Calculated properties

When a vacancy on the sulfur sublattice in zinc blende ZnS (charge 0, atom: S with 4 Zn at 2.26 to 2.36 Å, 3.8 Å from the defect) is calculated with r²SCAN ΔSCF (remark: such values missed their lab check, which had only other elements), the ΔBE(S 2p) vs. defect-free bulk is 0.21 eV, the initial-state S 2p binding-energy shift with respect to the pristine crystal is 0.22 eV and the screening contribution to the S 2p binding-energy shift with respect to the pristine crystal is -0.01 eV.